A (101) slab of CaLaCo<sub>4</sub>Ge<sub>4</sub> in P4/mmm, #123 (3.7 Å thick film) was studied in r2SCAN+rVV10, where its E<sub>vac</sub> − E<sub>F</sub> equals 4.69 eV. A (100) slab of SrCrNiP<sub>2</sub> in I-4m2, #119 (15.2 Å thick film) was studied in DFT (r2SCAN) (remark: doubtful), where its E<sub>vac</sub> − E<sub>F</sub> equals 3.98 eV. A (110)-oriented film of Y<sub>2</sub>ZnIn (≈8 Å thick, In → Cd substitution at the outermost In sites) was studied in vdW-DF3-opt2, where its E<sub>vac</sub> − E<sub>F</sub> equals 3.90 eV. Within DFT-PBEsol, a (100) slab of FeCo<sub>3</sub> in I4/mmm, #139 (5.2 Å thick film) is found to have an E<sub>vac</sub> − E<sub>F</sub> of 4.80 eV. A (10-10) slab of kotulskite (PdTe) in P6<sub>3</sub>/mmc, #194 (7.2 Å thick film) was studied in r2SCAN+rVV10, where its E<sub>vac</sub> − E<sub>F</sub> equals 4.90 eV. Within r2SCAN+D3(BJ)-ATM+SOC, a (311) slab of L12 Pt<sub>3</sub>Sn (6.0 Å thick film) is found to have an E<sub>vac</sub> − E<sub>F</sub> of 4.94 eV. The (10-10) surface of Ru3CuAl2 in P-3m1 (7.3 Å film) was studied in DFT-PBEsol, where its E<sub>vac</sub> − E<sub>F</sub> equals 4.74 eV. Within SOGGA, a (110) slab of Nb<sub>4</sub>W<sub>3</sub>Mo<sub>4</sub> in C2/m, #12 (13.3 Å thick film) is found to have an E<sub>vac</sub> − E<sub>F</sub> of 4.28 eV. Within SCAN+rVV10, a sheet of CaC12 in P6/mmm (1 layer) is found to have an E<sub>vac</sub> − E<sub>F</sub> of 3.54 eV. A (001)-oriented film of Co<sub>3</sub>PtNi<sub>2</sub> (≈10 Å thick, Co → Ru substitution at the outermost Co sites) was studied in hybrid DFT (HSE06) (remark: doubtful: the run may have ended in a false, metastable or unconverged electronic or spin state), where its E<sub>vac</sub> − E<sub>F</sub> equals 4.78 eV. A (110) slab of HfTi<sub>3</sub>Cu<sub>2</sub> in P4mm, #99 (4.2 Å thick film) was studied in hybrid DFT (HSE06), where its E<sub>vac</sub> − E<sub>F</sub> equals 4.15 eV. Within hybrid DFT (HSE06), a (110) slab of Ti<sub>2</sub>MoAl in P4/mmm, #123 (9.1 Å thick film) is found to have an E<sub>vac</sub> − E<sub>F</sub> of 4.71 eV.